First-principles data

| Compound | System | Functional | Remark | Result |
|---|---|---|---|---|
| amorphous oxide of In and Ga in the atomic ratio 1:5 | hydroxyl's O at interstitial H (charge -1; with two electrons trapped on metals) | r2SCAN ΔSCF | a learned potential made the glass; without the cell's charged background, about 0.2 eV higher per unit of positive charge; some sites include a lasting rearrangement of the glass; most sites are probably less stable than at charge +1 | core-level O 1s binding-energy shift (relative to its element's mean in the defect-free film, mean over 8 sites) 0.53 eV; core-level O 1s binding-energy shift (relative to its element's mean in the defect-free film, lowest of 8 sites) 0.22 eV; core-level O 1s binding-energy shift (relative to its element's mean in the defect-free film, highest of 8 sites) 1.32 eV |
| amorphous multicomponent oxide with In, Ga and Zn cations in a mole ratio of 2:1:1 | hydroxyl's O at interstitial H (charge -1; with two electrons trapped on metals) | LAK ΔSCF on r2SCAN geometries | a learned potential made the glass; without the cell's charged background, about 0.2 eV higher per unit of positive charge; most sites may ionize in a larger cell; some sites aren't minima in HSE06; most sites include a lasting rearrangement of the glass; most sites are probably less stable than at charge +1 | core-level O 1s binding-energy shift (relative to its element's mean in the defect-free film, mean over 27 sites) 1.25 eV; core-level O 1s binding-energy shift (relative to its element's mean in the defect-free film, lowest of 27 sites) 0.14 eV; core-level O 1s binding-energy shift (relative to its element's mean in the defect-free film, highest of 27 sites) 2.59 eV; core-level O 1s binding-energy shift (relative to its element's mean in the defect-free film, mean over the 5 sites where it's bonded to 2 In and 1 Zn) 1.24 eV; core-level O 1s binding-energy shift (relative to its element's mean in the defect-free film, mean over the 6 sites where it's bonded to 3 In) 1.31 eV; core-level O 1s binding-energy shift (relative to its element's mean in the defect-free film, mean over the 4 sites where it's bonded to 1 In and 1 Ga) 1.14 eV |
| low-density amorphous InGaZnO₄ (4.75 g/cm³) | O atom (neighbours Ga at 1.85 Å (which has 4 O), In at 2.11 Å (5 O), In at 2.12 Å (6 O)), melt-quench model no. 8, without defects | HSE06 ΔSCF on r2SCAN geometries | not checked against measurements; a learned potential made the glass | core-level O 1s binding-energy shift (relative to its element's mean in the defect-free film) -0.14 eV |
| amorphous In-Ga-Zn oxide (In:Ga:Zn = 4:1:1) | O atom (neighbours Ga at 1.81 Å (which has 4 O), Ga at 1.87 Å (4 O), Zn at 1.95 Å (4 O)), defect-free, quenched sample 2 | LAK ΔSCF on r2SCAN geometries | not checked against measurements; a learned potential made the glass | core-level O 1s binding-energy shift (relative to its element's mean in the defect-free film) 0.64 eV |
| HfO₂/SiO₂/Si(110) | O atom (bonded to 2 Si at 1.61 to 1.67 Å with an angle of 139°; 3.3 Å from the defect's centre; 0.7 Å into the amorphous SiO2 from the Si/SiO2 interface at the channel's upper face) at a Si dangling bond (backed by three Si, a centre of the Pb family) (charge 0; spin moment 1 μB; 0.8 Å into the Si from the Si/SiO2 interface at the channel's upper face) in a stack | HSE06 ΔSCF | atoms' shifts narrowly missed their lab check; one small model of the interface; the mean of any spin-split line | core-level O 1s binding-energy shift (relative to the same atom without the defect) 0.00 eV |
| TiN(001)/m-HfO₂(010)/TiN(001) stack with 7.5 extra O atoms per nm² | O atom (bonded to 2 Ti at 1.73 to 2.19 Å and 1 Hf at 2.10 Å; 3.0 Å from the defect's centre; 2.1 Å into the monoclinic HfO2(010) from the electrode's outer plane) at Al on Hf's site (3.4 Å into the monoclinic HfO2(010) from the electrode's outer plane) in a stack | LAK ΔSCF on r2SCAN geometries | atoms' shifts narrowly missed their lab check; one small model of the interface | core-level O 1s binding-energy shift (relative to the same atom without the defect) 0.03 eV |
| amorphous In-Ga-Zn oxide (In:Ga:Zn = 5:1:3) | O atom (neighbours Ga at 1.87 Å (which has 5 O), In at 2.06 Å (5 O), In at 2.12 Å (5 O); 2.68 Å from the defect) at an O vacancy holding two H (charge 0; as two H on metals; the missing O was bonded to 3 In and 1 Zn; nearest metals In at 1.9 Å, In at 2.5 Å, In at 2.5 Å, Zn at 2.6 Å and In at 3.6 Å) | HSE06 ΔSCF on r2SCAN geometries | not checked against measurements; a learned potential made the glass | core-level O 1s binding-energy shift (relative to its element's mean in the defect-free film) -0.96 eV |
| bare CoSi₂(111) slab whose topmost trilayer is Si–Co–Si | O atom (in CO; bonded to C) of reacted COS (split into CO (on Co) and S (on Co and Si)), surface coverage 0.91 nm⁻² | r2SCAN ΔSCF on r2SCAN+rVV10 geometries | not checked against measurements; other products may be lower | core-level O 1s binding-energy shift (relative to O bonded to C in gaseous COS, after adding the adsorbate-free surface's work function) -3.17 eV; initial-state part of the O 1s shift (relative to O bonded to C in gaseous COS, after adding the adsorbate-free surface's work function) 0.15 eV; final-state (screening) part of the O 1s shift (relative to O bonded to C in gaseous COS, after adding the adsorbate-free surface's work function) -3.32 eV |